{"formula": "Yb2(CN2)3", "sg": "R-3c", "xc": "DFT (r2SCAN)", "n(N 2p) per atom summed over filled states": 3.9, "occupied N 2p band centre relative to the VBM [eV]": -3.29}